[DD-PBE0 on HSE06 geometries] hexagonal La2O3 (space group P-3m1), vacancy of O next to interstitial H, charge -3, spin 1, on the O site with 4 La at a mean 2.39 Å, about C3v symmetry, nucleus: La with 7 O at 2.34 to 2.76 Å, 4.02 Å from the atom with the most spin, mean of 6 alike (remark: hardly checked against measurements for such a metal; not fully relaxed; the orbital term is left out, and may be large; the isotropic part lacks core polarization): ¹³⁹La isotropic hyperfine coupling constant = 2.95 MHz, anisotropic ¹³⁹La hyperfine coupling constant b (A∥ = a + 2b) = 0.12 MHz